[RPBE] diffusion of the Al self-interstitial along the Σ5 (310)[001] symmetric tilt grain boundary in L12 Al3Sc (remark: not checked against measurements): energy of the defect at the boundary minus that of the same defect in bulk Al3Sc = -2.12 eV